According to r²SCAN, Hf4CuGa3 (Pmm2) has a compression modulus of 134 GPa.
According to r²SCAN, Ra3Am2O5Te (Pmmm) has an a-axis electron effective mass of 3.0 m_0 and an electron effective mass m_e* along the b direction of 3.4 m_0.